First-principles data

We ran PET-OMAD-S (machine-learned potential) on CrB-type vanadium monoboride (Cmcm) (-2.4% uniaxial strain along [010]) and found that its strain-induced change in total energy is 9.151 meV atom⁻¹ and its uniaxial stress σ (positive in tension) is -14.26 GPa.
When H3I3S3TiZr2 (Cm) is calculated with r2SCAN+D3(BJ), the mean distance between the iodine site and the 6 closest atoms is 2.905 Å.
We ran PET-OMat-S (machine-learned potential) on HgLaSiZn2 (I4mm) and found that its softest optical mode frequency at q = 0 (negative if unstable) is 58.19 cm⁻¹.
When InOPS3 (P1) is calculated with MACE-MPA-0 (machine-learned potential), the G_VRH is 10.08 GPa, the Young's modulus (Voigt–Reuss–Hill average) is 25.57 GPa, the Voigt-Reuss-Hill Poisson ratio ν_VRH is 0.268, the vL (polycrystal) is 3.282 km s⁻¹, the transverse sound velocity vt of the polycrystalline aggregate is 1.849 km s⁻¹ and the ΘD (elastic) is 211.7 K.
When NiIn2S4 (nickel indium sulfide) (C2/m) is calculated with HSE06, the computed electronic band gap is 1.44 eV.
We ran PBEsol on MnO2S2Sr2Zn (Cm) and found that its K0 is 68 GPa.
We ran bond-order (force field) on ordered CdSe0.25Te0.75 (Pm) (-1.5% biaxial strain in the (001) plane, other dimensions held) and found that its strain-induced change in total energy is 4.386 meV atom⁻¹ and its direction-averaged in-plane stress σip (positive for tension) is -1.495 GPa.
When LuNbO4 (lutetium niobate) (Pban) is calculated with HSE06, the ΔEf is -3.25 eV per atom.
When SiTaZr (Imma) is calculated with PBEsol, the computed electronic band gap is 0.00 eV.
When AsF4 (P1) is calculated with r2SCAN+D3(BJ), the average volume per atom is 14.3 Å³/atom.
When lithium niobate-type magnesium metatitanate is calculated with WC, the directional harmonic mean hole mass ⟨1/mh*⟩⁻¹ is 1.835 m₀.
When ZrZnGa2 (P4/mmm) is calculated with HSE06, the DOS within ~0.2 eV of EF is 0.227 states/eV per atom, the ⟨vF⟩ is 9.225 10⁵ m/s, the G_VRH is 73.46 GPa, the Young's modulus (Voigt–Reuss–Hill average) is 180.0 GPa, the single-crystal elastic constant C11 is 202.3 GPa and the single-crystal elastic constant C12 is 55.83 GPa.
When LuS4Sc2 (C2/m) is calculated with r2SCAN, the average volume per atom is 21.0 Å³/atom.
When LiGaSeS (I212121) (-1.5% biaxial strain in the (001) plane) is calculated with r2SCAN, the unit-cell edge length a is 5.572 Å, the b-axis lattice constant is 5.700 Å, the cell length c is 10.74 Å, the volumetric mass density is 3.656 g/cm³, the mean nearest-neighbour distance is 2.353 Å and the longest S–X distance (X = first-shell neighbor) is 2.423 Å.
We ran PET-OMAD-S (machine-learned potential) on Y2O2Se (yttrium oxyselenide) (P-3m1) (-1% uniaxial strain along [11-20]) and found that its strain-induced change in total energy is 0.796 meV atom⁻¹ and its uniaxial stress σ (positive in tension) is -1.484 GPa.
We ran PET-OMat-S (machine-learned potential) on Li3S4Ta (P-43m) and found that its G_VRH is 6.53 GPa, its Young's modulus (Voigt–Reuss–Hill average) is 16.44 GPa, its single-crystal elastic constant C11 is 30.66 GPa, its single-crystal elastic constant C12 is 1.74 GPa, its single-crystal elastic constant C44 is 3.58 GPa and its Voigt-Reuss-Hill Poisson ratio ν_VRH is 0.259.
We ran r2SCAN on Sr4Au6GaSi (Fmm2) and found that its mean Si–neighbor distance (3 nearest neighbors) is 2.472 Å.
When BaTl2Se4 (Cccm) is calculated with LDA (remark: doubtful: it includes the strain energy of another functional's geometry), the ΔEf is -0.71 eV per atom.
We ran MACE-MPA-0 (machine-learned potential) on Cu2NiSn (P4/mmm) and found that its K0 is 127 GPa.
When CuInMgTe3 (Cm) is calculated with HISS, the directional harmonic mean hole mass ⟨1/mh*⟩⁻¹ is 0.331 m₀.
We ran MACE-MPA-0 (machine-learned potential) on Hf4O (Pm-3m) (remark: without LO-TO splitting) and found that its highest optical phonon frequency at Γ is 367 cm⁻¹.
We ran PET-OMat-S (machine-learned potential) on La3S3SeTe2Tl3 (Cm) and found that its transverse sound velocity vt of the polycrystalline aggregate is 1.562 km s⁻¹ and its ΘD (elastic) is 160.9 K.
We ran MACE-MPA-0 (machine-learned potential) on CuGaO4Si (Imma) and found that its K0 is 140 GPa.
We ran PBEsol on NiPdSn2 (P4/mmm) and found that its DOS within ~0.2 eV of EF is 0.516 states/eV per atom, its ⟨vF⟩ is 6.272 10⁵ m/s, its G_VRH is 9.75 GPa, its Young's modulus (Voigt–Reuss–Hill average) is 28.48 GPa, its single-crystal elastic constant C11 is 146.1 GPa and its single-crystal elastic constant C12 is 106.4 GPa.